First-principles data

Task: estimate the HSE06 result for an O vacancy with 2 N in place of 2 O beside it near the interface of amorphous Al2O3 on amorphous InGaZnO4 (1.2 Å into the amorphous Al2O3 from interface 1) (remark: one site in one model; a metastable level; includes a wider rearrangement of the stack; an unsure charge correction; this method missed its lab check).
Answer: transition level above valence band of amorphous InGaZnO4 (+2/+1) 1.48 eV

Task: estimate the r2SCAN result for an O vacancy near the interface of amorphous SiO2 on amorphous InGaZnO4 (model 2) (0.5 Å into the amorphous InGaZnO4 from interface 1) (remark: one site in one model; one charge is only metastable; the glass itself may hold the carrier; includes a wider rearrangement of the stack; a lower structure may be missing; the same calculation in HSE06 missed its lab check).
Answer: transition level above valence band of amorphous InGaZnO4 (+2/+1) 2.15 eV and transition level above valence band of amorphous InGaZnO4 (+2/0) 1.91 eV